compound & space group & functional & result \\
\hline
intermetallic SrCu2Au4 & I4/mmm & r²SCAN & average Bader volume of Sr 16.2 Å3; average Bader volume of Cu 13.2 Å3; average Bader volume of Au 21.6 Å3 \\
Y3Ni6Si2 & Im-3m & r²SCAN & average Bader volume of Y 15.4 Å3; average Bader volume of Ni 13.9 Å3; average Bader volume of Si 17.2 Å3 \\
intermetallic LaIn5Al & P4/mmm & r²SCAN & average Bader volume of La 23.7 Å3; average Bader volume of In 28.8 Å3; average Bader volume of Al 16.4 Å3 \\
cesium chromium hydride (CsCrH4) & C2/m & r²SCAN & average Bader volume of Cs 38.5 Å3; average Bader volume of Cr 10.9 Å3; average Bader volume of H 10.6 Å3 \\
Nb3SeCl7 & P3m1 & r²SCAN+rVV10 & average Bader volume of Nb 13.2 Å3; average Bader volume of Se 27.5 Å3; average Bader volume of Cl 26.4 Å3 \\
intermetallic SrPdGa6 & P4/mmm & r²SCAN & average Bader volume of Sr 19.1 Å3; average Bader volume of Pd 20.3 Å3; average Bader volume of Ga 19.3 Å3 \\
intermetallic NbVIr6 & P-6m2 & r²SCAN & average Bader volume of Nb 10.8 Å3; average Bader volume of V 8.7 Å3; average Bader volume of Ir 15.9 Å3 \\
intermetallic Y4PdPt2 & R-3m & r²SCAN & average Bader volume of Y 16.6 Å3; average Bader volume of Pd 25.3 Å3; average Bader volume of Pt 37.1 Å3 \\
intermetallic IrBi3 & Im-3 & r²SCAN+rVV10 & average Bader volume of Ir 23.7 Å3; average Bader volume of Bi 29.6 Å3 \\
NiTeF6 & R-3 & r²SCAN+U & average Bader volume of Ni 8.8 Å3; average Bader volume of Te 13.1 Å3; average Bader volume of F 15.0 Å3 \\
silver platinum sulfide (AgPt2S4) & Fd-3m & r²SCAN & average Bader volume of Ag 22.2 Å3; average Bader volume of Pt 16.6 Å3; average Bader volume of S 20.0 Å3 \\
NbCoGa & P-62m & r²SCAN & average Bader volume of Nb 14.2 Å3; average Bader volume of Co 14.0 Å3; average Bader volume of Ga 14.2 Å3 \\
C2H9CoNO7P2 & P-1 & r²SCAN+U+rVV10 & average Bader volume of N 15.5 Å3; average Bader volume of H 3.4 Å3; average Bader volume of Co 9.5 Å3; average Bader volume of C 9.3 Å3; average Bader volume of P 3.5 Å3; average Bader volume of O 15.7 Å3 \\
Ti6AuGa & Pm-3 & r²SCAN & average Bader volume of Ti 13.3 Å3; average Bader volume of Au 27.5 Å3; average Bader volume of Ga 23.4 Å3 \\
tantalum ruthenium arsenide (TaRuAs) & F-43m & r²SCAN & average Bader volume of Ta 14.8 Å3; average Bader volume of Ru 18.2 Å3; average Bader volume of As 19.2 Å3 \\
intermetallic ScTiCo & P4/nmm & r²SCAN & average Bader volume of Sc 13.1 Å3; average Bader volume of Ti 11.7 Å3; average Bader volume of Co 26.2 Å3 \\
thallium bismuth zirconium telluride (Tl3Bi3ZrTe8) & R-3m & r²SCAN+rVV10 & average Bader volume of Tl 31.5 Å3; average Bader volume of Bi 26.6 Å3; average Bader volume of Zr 15.8 Å3; average Bader volume of Te 42.2 Å3 \\
lanthanum rhodium phosphide (La3Rh9P2) & P-3m1 & r²SCAN & average Bader volume of La 18.8 Å3; average Bader volume of Rh 18.1 Å3; average Bader volume of P 12.1 Å3 \\
rubidium lanthanum zinc telluride (RbLaZnTe3) & Cmcm & r²SCAN+rVV10 & average Bader volume of Rb 29.6 Å3; average Bader volume of La 23.1 Å3; average Bader volume of Zn 17.2 Å3; average Bader volume of Te 49.2 Å3 \\
(NH4)2Cu(PO3F)2·2H2O & C2/m & r²SCAN+U+rVV10 & average Bader volume of N 14.6 Å3; average Bader volume of H 2.4 Å3; average Bader volume of Cu 8.8 Å3; average Bader volume of P 2.9 Å3; average Bader volume of O 15.6 Å3; average Bader volume of F 16.4 Å3 \\
indium selenide (InSe3) & P1 & r²SCAN+rVV10 & average Bader volume of In 20.5 Å3; average Bader volume of Se 31.7 Å3 \\
Mg5ZnCl12 & C2/m & r²SCAN+rVV10 & average Bader volume of Mg 5.4 Å3; average Bader volume of Zn 10.3 Å3; average Bader volume of Cl 29.7 Å3 \\
scandium zirconium nitride (Sc6Zr2N) & C2/c & r²SCAN & average Bader volume of Sc 17.6 Å3; average Bader volume of Zr 37.1 Å3; average Bader volume of N 15.4 Å3 \\
intermetallic Ta4Nb3Ni6 & R-3m & r²SCAN & average Bader volume of Ta 15.4 Å3; average Bader volume of Nb 15.1 Å3; average Bader volume of Ni 13.1 Å3 \\
Fr2PSe5 & P-1 & r²SCAN+rVV10 & average Bader volume of Fr 44.1 Å3; average Bader volume of P 15.4 Å3; average Bader volume of Se 36.5 Å3 \\
Rb6I5Cl & C2/m & r²SCAN+rVV10 & average Bader volume of Rb 30.5 Å3; average Bader volume of I 63.4 Å3; average Bader volume of Cl 44.0 Å3 \\
Ac2UAs2N2 & C2/m & r²SCAN & average Bader volume of Ac 24.4 Å3; average Bader volume of U 18.0 Å3; average Bader volume of As 33.0 Å3; average Bader volume of N 15.1 Å3 \\
TiVInC & P-6m2 & r²SCAN & average Bader volume of Ti 10.0 Å3; average Bader volume of V 10.3 Å3; average Bader volume of In 23.8 Å3; average Bader volume of C 12.5 Å3 \\
RhSF & P3m1 & r²SCAN+rVV10 & average Bader volume of Rh 13.9 Å3; average Bader volume of S 18.5 Å3; average Bader volume of F 12.3 Å3 \\
Sr2CoOsO6 & P-1 & r²SCAN+U & average Bader volume of Sr 15.7 Å3; average Bader volume of Co 8.5 Å3; average Bader volume of Os 9.8 Å3; average Bader volume of O 12.2 Å3 \\
Ti4ZnBi2 & I4/mcm & r²SCAN & average Bader volume of Ti 13.3 Å3; average Bader volume of Zn 19.6 Å3; average Bader volume of Bi 34.3 Å3 \\
intermetallic ZrRuRhZn & Pmmm & r²SCAN & average Bader volume of Zr 12.1 Å3; average Bader volume of Ru 18.3 Å3; average Bader volume of Rh 18.2 Å3; average Bader volume of Zn 12.2 Å3 \\